Calculated properties

amorphous multicomponent oxide with In, Ga and Zn cations in a mole ratio of 5:1:3, In atom (bonded to 6 O; 4.00 Å from the defect) at an O vacancy (charge +2; the missing O was bonded to 3 In and 1 Ga; nearest metals In at 2.3 Å, In at 2.3 Å, Ga at 2.5 Å, In at 2.6 Å and In at 3.4 Å) | DFT (r2SCAN) (remark: not checked against measurements; a learned potential made the glass; without the cell's charged background, about 0.2 eV higher per unit of positive charge; with the core hole its sign may differ) | initial-state indium 1s core-electron binding energy minus its mean value in the film without defects 0.15 eV | change in the atom's initial-state In 1s binding energy on introducing the defect 0.25 eV